First-principles data

osmium gold silicide (Os$_2$Au$_5$Si) (space group No. 55), at the lattice parameters of Fe$_2$Au$_5$Si by LDA -> N(E) within ~0.4 eV of E$_F$ 0.655 states/eV per atom
scandium tin oxide (Sc$_3$SnO$_2$) (space group No. 194) by r2SCAN -> N(E) within ~0.4 eV of E$_F$ 0.459 states/eV per atom
zirconium tungsten oxide (Zr$_7$W$_6$O$_{30}$) (space group No. 143) by HSE06 -> N(E) within ~0.4 eV of E$_F$ 0.149 states/eV per atom
Ir2Pt2Ni3Al7 (space group P4/mmm) by HISS -> N(E) within ~0.4 eV of E$_F$ 0.228 states/eV per atom
cobalt manganese boride (CoMn$_7$B$_4$) (space group No. 38), at the lattice parameters of CoNi$_7$B$_4$ by r2SCAN (remark: doubtful) -> N(E) within ~0.4 eV of E$_F$ 0.697 states/eV per atom, spin polarization near E$_F$ 11.95 %, largest atomic spin magnetic moment 2.666 μB
NiPdZn$_{10}$ intermetallic (space group No. 44), uniaxially strained by +2.25% along [010] by r2SCAN -> N(E) within ~0.4 eV of E$_F$ 0.275 states/eV per atom, total energy per atom referenced to zero strain 2.973 meV atom⁻¹, uniaxial stress (tension positive) 3.262 GPa
TaNbWMo (space group Imm2) by LDA -> N(E) within ~0.4 eV of E$_F$ 0.738 states/eV per atom
Lu$_5$TiZn$_6$ intermetallic (space group No. 71), at the lattice parameters of Y$_5$TiZn$_6$ by r2SCAN -> N(E) within ~0.4 eV of E$_F$ 0.600 states/eV per atom, spin polarization near E$_F$ 1.78 %, G$_{VRH}$ 37.10 GPa, polycrystalline Young's modulus (Hill) 91.45 GPa, largest atomic spin magnetic moment 1.459 μB, VRH Poisson's ratio 0.233
hafnium ruthenium germanide (Hf$_3$Ru$_4$Ge$_4$) (space group No. 71) by rSCAN -> N(E) within ~0.4 eV of E$_F$ 0.604 states/eV per atom
Ga$_4$V$_8$BC$_3$ (space group No. 160), +0.8% biaxial strain parallel to (0001) by v2-sregTM -> N(E) within ~0.4 eV of E$_F$ 0.541 states/eV per atom
NiCuSr$_2$O$_3$Se (space group No. 129) by r2SCAN -> N(E) within ~0.4 eV of E$_F$ 0.349 states/eV per atom, spin polarization near E$_F$ 25.62 %, largest atomic spin magnetic moment 1.068 μB
hafnium tin platinum telluride (HfSn$_2$PtTe$_8$) (space group No. 10) by rev-vdW-DF2 (remark: doubtful: it relaxed to a cell whose proportions differ from the given one's by over 8%) -> N(E) within ~0.4 eV of E$_F$ 0.528 states/eV per atom
manganese boride (Mn$_5$B$_2$) (space group No. 15), uniaxially strained by +3% along [010] by HSE12s (remark: doubtful: the result may owe much to the strain of another method's geometry) -> N(E) within ~0.4 eV of E$_F$ 0.324 states/eV per atom, spin polarization near E$_F$ -31.23 %, largest atomic spin magnetic moment 3.432 μB
tin mercury zinc selenide (SnHg$_2$Zn$_3$Se$_6$) (space group No. 5) by LDA -> N(E) within ~0.4 eV of E$_F$ 0.167 states/eV per atom
C10H8Cl2AgI2N2 (space group P-1), -1.2% biaxial strain in the (001) plane by v2-sregTM -> N(E) within ~0.4 eV of E$_F$ 0.110 states/eV per atom
TiVWCo$_9$ intermetallic (space group No. 160), -3.6% biaxial strain parallel to (11$\bar{2}$0) by mBEEF -> N(E) within ~0.4 eV of E$_F$ 0.792 states/eV per atom
VCo$_2$Ga intermetallic (space group No. 221) by r2SCAN -> N(E) within ~0.4 eV of E$_F$ 0.540 states/eV per atom, spin polarization near E$_F$ 78.49 %, largest atomic spin magnetic moment 1.049 μB
WCr2PtN (space group P4/mmm) by SCAN -> N(E) within ~0.4 eV of E$_F$ 0.620 states/eV per atom, largest atomic spin magnetic moment 2.337 μB
Pd$_3$Pt$_9$Al$_4$ intermetallic (space group No. 38) by LDA -> N(E) within ~0.4 eV of E$_F$ 0.579 states/eV per atom
ZrPd$_6$Ga intermetallic (space group No. 65), ordered, space group Cmmm by HISS -> N(E) within ~0.4 eV of E$_F$ 0.201 states/eV per atom
TiVPd$_{10}$ intermetallic (space group No. 12) by r2SCAN -> N(E) within ~0.4 eV of E$_F$ 0.814 states/eV per atom, spin polarization near E$_F$ 22.17 %, largest atomic spin magnetic moment 1.652 μB
HfPdAgAl intermetallic (space group No. 111) by r2SCAN -> N(E) within ~0.4 eV of E$_F$ 0.375 states/eV per atom
HfVSn2S8 (space group P3m1), no spin by OFR2 -> N(E) within ~0.4 eV of E$_F$ 0.358 states/eV per atom
PdPt$_6$Sn$_4$ intermetallic (space group No. 156) by PBEsol -> N(E) within ~0.4 eV of E$_F$ 0.413 states/eV per atom
ZrMnRh$_2$ intermetallic (space group No. 123) by revTPSS -> N(E) within ~0.4 eV of E$_F$ 0.405 states/eV per atom, largest atomic spin magnetic moment 3.867 μB
Zr$_{12}$Cu$_3$Ni intermetallic (space group No. 139) by r2SCAN+rVV10 -> N(E) within ~0.4 eV of E$_F$ 0.867 states/eV per atom
Mg3WPd12 (space group P4/mmm) by vdW-DF3-opt1 -> N(E) within ~0.4 eV of E$_F$ 0.731 states/eV per atom
Ni$_3$PdTi$_2$HfP$_4$ (space group No. 6), (001)-plane biaxial strain: +2%, cell clamped out of plane by AM05 -> N(E) within ~0.4 eV of E$_F$ 0.410 states/eV per atom
V$_2$W$_2$S$_5$Te$_3$ (space group No. 6), -2.25% biaxial strain parallel to (100) by r2SCAN+D3(BJ) -> N(E) within ~0.4 eV of E$_F$ 0.507 states/eV per atom, total energy per atom referenced to zero strain 7.355 meV atom⁻¹, mean in-plane stress σ$_∥$ (positive = tensile) -2.592 GPa
La$_6$Co$_2$Pd intermetallic (space group No. 163) by BEEF-vdW -> N(E) within ~0.4 eV of E$_F$ 1.214 states/eV per atom, ΔE relative to the P$\bar{3}$1m ordered structure (67% unlike pairs) -3.133 meV atom⁻¹
Sr2TiPtO6 (space group P4/mcc) by r2SCAN -> N(E) within ~0.4 eV of E$_F$ 0.251 states/eV per atom, configurational energy (I4/m ordering taken as zero) 38.46 meV atom⁻¹
Ti6O (space group P-31c), +1.2% biaxial strain in the (10-10) plane by r2SCAN -> N(E) within ~0.4 eV of E$_F$ 0.768 states/eV per atom, total energy per atom referenced to zero strain 1.737 meV atom⁻¹, mean in-plane stress σ$_∥$ (positive = tensile) 2.059 GPa